Calculated properties

Q: What does PBE+D2 give for the (0001) surface of ilmenite-type LiNbO3 (R-3) (14.2 Å film)?
A: The ionization potential is 6.7 eV.